Measurements on Cr (Im-3m) find a work function of 4.44 eV (photoelectric). rev-vdW-DF2 gives the (0 0 1) facet of bcc Cr (t_film = 9.9 Å) (remark: doubtful) a work function φ of 4.35 eV.
DFT (r2SCAN) predicts that the (1 1 0) facet of Nb1 Rh1 (space group P4/mmm) (t_film = 4.0 Å) has a work function φ of 4.19 eV.
DFT (PBE) gives the (11-20) facet of ordered Ba0.5Ca0.5Ga2P2 (space group P-3m1) (t_film = 5.9 Å) a work function φ of 3.90 eV.
rev-vdW-DF2 gives the (010) surface of WMo (space group Cmmm) (6.7 Å film) a work function φ of 4.95 eV.
DFT (PBEsol) predicts that the (110) surface of PtNi4Al5 (space group P4/mmm) (6.1 Å film) has a work function φ of 4.82 eV.
DFT (PBE) predicts that the (1 1 1) facet of L12 Fe3Ge (t_film = 8.4 Å) has a work function φ of 4.62 eV.
DFT (PBEsol) gives the (0 1 0) facet of Hf1 Si1 Ta1 (space group Pnma) (t_film = 3.6 Å) a work function φ of 3.74 eV.
DFT (LDA) predicts that the (11-20) facet of Al2 C1 S1 (space group R3m) (t_film = 3.4 Å) has a work function φ of 4.55 eV.
DFT (PBEsol) predicts that the (0 0 1) facet of ordered CoGe0.5Si0.5 (space group P2_1) (t_film = 4.6 Å) has a work function φ of 4.66 eV.
DFT (PBEsol) predicts that the (0 1 0) facet of Co1 Fe1 Ni1 (space group Imm2) (t_film = 8.8 Å) has a work function φ of 4.76 eV.
revPBE gives a film with its surfaces parallel to the (0001) planes of Pb (about 12 Å thick, with sodium in place of the outermost lead) a work function φ of 2.21 eV.
rev-vdW-DF2 gives a sheet of GeBiSbSe4 (space group R3m) (2 layers) (remark: doubtful) a work function φ of 4.60 eV.